r²SCAN+DMFT on the frontier bands at 600 K, paramagnetic predicts that Ti2VO6 [P21/c] has a frontier-band DMFT long-time local moment of 1 Bohr magnetons.